Simulation summary

Within LDA, the (001) surface of Ni8Sn2Sb in Immm (16.4 Å film) is found to have an electron work function of 4.74 eV. Within PBEsol, the (010) face of Au5Sn2Sb2 in C2/m (8.9 Å thick film) (remark: doubtful: the cells may differ in a second way, such as a distortion that only some of them made, so their differences needn't come from the stated change) is found to have an electron work function of 4.53 eV. Within rVV10, a 2D sheet of ordered HfS0.5Te1.5 in C2/m (2-layer) is found to have an electron work function of 4.91 eV. The (001) face of Rh5NiIn6 in P2/m (20.5 Å thick film) was studied in optB88-vdW, where its electron work function equals 4.53 eV. The (001) face of ScGe3 in Cmcm (3.8 Å thick film) was studied in r2SCAN, where its electron work function equals 4.21 eV. Within HISS, the (110) surface of Co2ZnGe in P4/mmm (10.0 Å film) is found to have an electron work function of 4.69 eV. Within HSE06, the (010) face of Sc4BBr3Cl2 in C2/m (5.4 Å thick film) is found to have an electron work function of 2.56 eV. Within PBEsol, the (100) surface of CaRh2Al2 in P4/nmm (4.3 Å film) is found to have an electron work function of 3.14 eV. The (110) surface of PdNiSb in F-43m (6.2 Å film) was studied in LDA, where its electron work function equals 5.01 eV. Within HSEsol+SOC, the (001) face of In2BiTe in Cmcm (6.1 Å thick film) (remark: doubtful: this k-mesh is coarse for a metal) is found to have an electron work function of 4.65 eV. Within HSE06, the (100) surface of BaMgGa3 in I-4m2 (11.3 Å film) is found to have an electron work function of 3.52 eV. Within LDA, the (001) face of WRh4Pt4 in I4/mmm (7.8 Å thick film) is found to have an electron work function of 5.36 eV. Within HSE06, the (001) face of Ti5Mo in P-1 (13.2 Å thick film) is found to have an electron work function of 4.25 eV. The (001) surface of Mg4Co in C2/c (11.7 Å film) was studied in rMS-RPBEl (remark: doubtful), where its electron work function equals 3.22 eV. Within r2SCAN, a film, in (11-20) orientation, of Sc4Pt2CuZn (approx. thickness: 9 Å, orientation: {110} (parent cubic basis), substitution: Au for outermost Cu) is found to have an electron work function of 3.70 eV. The (100) surface of ZrRhAu in I4mm (8.5 Å film) was studied in HSE06, where its electron work function equals 3.82 eV. A film, in (0001) orientation, of Sc3Rh2 (about 11 Å thick, with lutetium in place of the outermost scandium) was studied in PBEsol, where its electron work function equals 2.55 eV. The (10-10) surface of Er in P63/mmc (6.1 Å film) was studied in PBEsol, where its electron work function equals 3.09 eV. Measurements on Er (P63/mmc) find a work function of 3.1 eV. A film, in (10-10) orientation, of MoVC2 (about 10 Å thick, with germanium in place of the outermost carbon) was studied in r2SCAN, where its electron work function equals 5.16 eV. The (100) face of HfWO4 in P4/nmm (5.3 Å thick film) was studied in PBEsol (remark: doubtful: the cells may differ in a second way, such as a distortion that only some of them made, so their differences needn't come from the stated change), where its electron work function equals 3.35 eV. Within r2SCAN, the (100) face of TiTaMo4 in Cmmm (6.7 Å thick film) is found to have an electron work function of 4.61 eV. The (10-10) surface of Hf3Cu4Si2 in P-62m (21.6 Å film) was studied in PBEsol, where its electron work function equals 3.60 eV. The (100) face of Ti5Si in Cmmm (7.8 Å thick film) was studied in r2SCAN, where its electron work function equals 3.87 eV. The (110) face of Y4TaN5 in I4 (21.1 Å thick film) was studied in r2SCAN, where its electron work function equals 2.65 eV.